Q: What does HSE06 hybrid DFT give for the (010) orthorhombic Ta₅Pt surface (space group Cmmm, orthorhombic) (20.2 Å thick)?
A: The density of states within about 0.2 eV of the Fermi energy is 0.726 states/eV per atom.

Task: estimate the HSE06 hybrid DFT result for the (100) surface of Ag7Cu2 (space group C2/m) (17.3 Å film).
Answer: density of states within about 0.2 eV of the Fermi energy 0.234 states/eV per atom